DFT results

[DFT (LDA)] rhombohedral Pb6CdSTe6 (space group R3m), biaxially strained by +0.5% in the (0001) plane: theoretical E_gap = 0.6 eV
[PET-MAD-S 1.6+D3(BJ) (machine-learned potential)] monoclinic CsKTi2O12I2 (space group C2), biaxially strained by +2.4% in the (001) plane: strain energy per atom = 4.129 meV per atom, mean in-plane stress (negative in compression) = 1.673 GPa
[LDA (VWN)] zinc-blende beryllium monosulfide: conduction-band effective mass = 0.36 m_e
[DFT (LDA)] tetragonal MnFe4Al3 (space group P4/mmm) (remark: doubtful): elastic stiffness c13 = 162.7 GPa, elastic stiffness c33 = 337.2 GPa, elastic stiffness c44 = 168.9 GPa, maximum local spin moment = 1.466 μ_B, MCA energy (positive for easy-axis anisotropy) = 0.026 meV per atom, MAE per unit volume (positive for easy-axis anisotropy) = 0.386 MJ/m³